Simulation summary

According to HSE06 on r²SCAN geometries, an O atom (bonded to 1 In and 3 Zn at 1.89 to 2.23 Å) in a-InGaZnO (In:Ga:Zn = 1:3:6) (melt-quench model no. 5, without defects) (remark: such values missed their lab check; a learned potential made the glass) has an oxygen-17 quadrupolar coupling C_Q of -1.18 MHz.

According to r2SCAN meta-GGA, an O atom (bonded to 1 In and 2 Zn; 3.57 Å from the defect) at an O vacancy (charge 0; the missing O was bonded to 2 In and 2 Zn; nearest metals In at 1.8 Å, Zn at 1.8 Å, Zn at 2.5 Å, In at 2.7 Å and Zn at 3.1 Å) in a-In-Zn-O (cation ratio In:Zn = 1:2) (remark: not checked against measurements; a learned potential made the glass; with the core hole its sign may differ) has a ΔEB(O 1s, initial state) with respect to the pristine-film O average of -0.24 eV and a ΔEB(O 1s, initial state) with respect to the same site in the defect-free cell of -0.23 eV.

At the r²SCAN on HSE06 geometries level, a Cr_Ga center in zinc-blende gallium monophosphide (space group F-43m) (spin-3/2 defect with charge 0 in a roughly C_3v configuration) shows a sum of Cr atomic spin populations of 3.15 electrons, a sum of Ga atomic spin populations of 0.15 electrons and a sum of P atomic spin populations of -0.30 electrons.

At the HSE06 hybrid DFT level, the (Bi_Si + F_i) complex in diamond cubic elemental silicon (space group Fd-3m) (ground-state structure at each charge state q) (remark: the pair may not be bound) shows a formation energy change ΔE_form at the VBM for defect charge +2 and a -1.5% hydrostatic change in cell volume of 272 meV, a formation energy change ΔE_form at the VBM for defect charge +2 and a +1.5% hydrostatic change in cell volume of -263 meV, a formation energy relative to the unstrained crystal at +2% biaxial strain in the (001) plane, most stable orientation, defect charge +2, Fermi energy at the valence band edge of -119 meV, a formation energy at -1% strain under [110] uniaxial stress relative to the unstrained crystal, charge state +2, energetically most favourable orientation, Fermi level at the valence band maximum of 208 meV and a formation energy at +1% strain under [110] uniaxial stress relative to the unstrained crystal, charge state +2, energetically most favourable orientation, Fermi level at the valence band maximum of -72 meV.

According to optB88-vdW//rev-vdW-DF2, η2-CuAl(001) (Al/Cu-terminated, axes b < c < a) with an adlayer of Si atoms (slab cell with a surface area of 1.23 nm²) (remark: not checked against measurements; at best metastable in rev-vdW-DF2) has a mean energy of formation per adsorbate from SiH4(g) and H2(g) at 16.2 per nm² of 0.13 eV and a mean energy of formation per adsorbate from SiH4(g) and H2(g) at 17.0 per nm² of 0.15 eV.

According to HISS + transition-state theory with r²SCAN prefactors, interstitial H in amorphous Ga-Sn-Zn oxide (Ga:Sn:Zn = 1:2:4) (mean over sites) (remark: a learned potential made the glass; not checked against measurements) has a log₁₀ Γ (Γ in s⁻¹), minimum-barrier O-to-O proton hop, charge +1, T = 100 °C of 3.2, a log₁₀ Γ (Γ in s⁻¹), minimum-barrier O-to-O proton hop, charge +1, T = 250 °C of 6.0 and a log₁₀ Γ (Γ in s⁻¹), minimum-barrier O-to-O proton hop, charge +1, T = 400 °C of 7.6.

According to LAK on r²SCAN geometries, an O atom (neighbours Ga at 1.88 Å (which has 3 O), Zn at 1.95 Å (4 O), Zn at 2.01 Å (4 O), Zn at 2.17 Å (4 O); 3.53 Å from the defect) at an O vacancy holding one H (charge 0; as H on metal; the missing O was bonded to 2 Ga and 1 Zn; nearest metals Zn at 1.6 Å, Ga at 1.9 Å, Ga at 2.1 Å, Zn at 3.1 Å and Zn at 3.5 Å) in a-Ga-Zn-O (cation ratio Ga:Zn = 1:2) (remark: a learned potential made the glass; this form is never the stable one in HSE06) has a s-like net spin within the atom's PAW radius of 0.006 electrons and a p spin population ρp inside the atom's PAW sphere of 0.076 electrons.

According to HSE06 hybrid DFT, Mg on B's site next to Mg on B's site in BN (space group F-43m) (charge -1, spin 1/2, about C2v symmetry, nucleus: Mg with 4 N at 1.82 to 1.86 Å, part of the defect, 1.86 Å from the atom with the most spin, mean of 2 alike) (remark: the isotropic part lacks core polarization) has a ²⁵Mg isotropic hyperfine coupling constant of 5.89 MHz and an anisotropic ²⁵Mg hyperfine coupling constant b (A∥ = a + 2b) of -2.10 MHz.

According to r2SCAN meta-GGA, (0001) cleavage through a layer of interstitial H in Ru (elemental ruthenium) (space group P63/mmc) (1 H per 3 primitive in-plane unit cells (planar density 5.26 × 10¹⁴ cm⁻²), electrically neutral cell, fracture plane between layers initially 2.13 Å apart) has an energy per unit area to pull the two half-crystals rigidly apart by 2.2 Å of 4.642 J m⁻² and an unrelaxed cleavage energy at full separation of 4.998 J m⁻².

At the r²SCAN on HSE06 geometries level, C on Si's site next to C on Si's site in 4H-SiC (space group P63mc) (4H polytype, charge +1, spin 1/2, on the quasi-cubic site of Si and the quasi-cubic site of Si, about C1 symmetry, nucleus: C with 4 C at 1.56 to 1.67 Å, part of the defect, 1.56 Å from the atom with the most spin) (remark: in a test radical the isotropic part was over 25% off the all-electron value) shows an isotropic ¹³C hyperfine coupling constant of -22.2 MHz and a ¹³C anisotropic hyperfine parameter b (A∥ = a + 2b) of 0.63 MHz.

At the HSE06 on r²SCAN geometries level, a metal with a share of the trapped electrons at an O vacancy holding one H (charge -1; with two electrons trapped on metals) in a-InGaZnO (In:Ga:Zn = 1:2:1) (remark: such values missed their lab check, which had only other elements; a learned potential made the glass; some sites may ionize in a larger cell; some sites aren't minima in HSE06; some sites include a lasting rearrangement of the glass; most sites are probably less stable than at charge +1) shows an unsigned ¹¹⁵In QCC (C_Q), avg. of the 3 sites with In–O CN of 5 of 164 MHz.

At the harmonic transition-state theory on r²SCAN+rVV10//rev-vdW-DF2 level, the reaction Co(acac)2* → Co(CH3C(O)CHC(CH2)O)(acac)* + H* on Si-terminated CoSi2(111) precovered with 4.7 I per nm² (1.49 nm² cell, acac: acetylacetonate) (remark: the same calculation in rev-vdW-DF2 missed its lab check on clean surfaces' barriers; the layer rearranges into a higher form than its reference, and a lower one may exist; may be too fast, as any rise to the separated fragments isn't counted; may be bound too weakly, as this method favours another spin) shows a log10 k_fwd (s⁻¹) at 200 °C of 4.2, a log10 k_fwd (s⁻¹) at 300 °C of 5.4, a log10 k_fwd (s⁻¹) at 400 °C of 6.2 and a base-10 logarithm of the reaction probability per incident gas molecule at 300 °C, if not blocked by the layer of -6.1.